Calculated properties

r²SCAN+rVV10 gives Sr9Bi3N2 [No. 164] a plasma frequency of 2.06 eV, an rms Fermi velocity ⟨v_F²⟩^(1/2) of 4.78 ×10⁵ m/s, a ρ0λ product of 57.2 ×10⁻¹⁶ Ω m², a smallest intraband plasma frequency of 1.92 eV, a plasma frequency along the direction where it is highest of 2.13 eV and a product of resistivity and electron mean free path along the most favourable axis of 54.0 ×10⁻¹⁶ Ω m².
r2SCAN predicts that CaY2Ag6 [No. 191] has a heat of formation of -0.25 eV per atom.
r2SCAN gives MgPdZnGa2 [No. 11] a Mg-site Vzz of 2.18 ×10²¹ V/m², a magnesium electric field gradient (EFG) asymmetry parameter of 0.32, a Mg quadrupolar coupling constant CQ (absolute value) of 10.5 MHz, a Mg NQR frequency ν_NQR (highest line) of 3.09 MHz, a Pd-site Vzz of -2.27 ×10²¹ V/m² and a palladium electric field gradient (EFG) asymmetry parameter of 0.05.
r2SCAN predicts that IrAl6Si2 [No. 189] (remark: metallic, and in good metals electrons carry most of the heat) has a Wiedemann–Franz electronic thermal conductivity at 300 K of 53 W/mK, a Pugh ratio (K/G) of 1.65, a speed of sound (longitudinal) of 6.45 km s⁻¹, a transverse sound velocity of 3.74 km s⁻¹, a mean sound velocity vm of 4.15 km s⁻¹, a Debye characteristic temperature of 490 K and a minimum lattice thermal conductivity κ_min of 1.2 W/mK.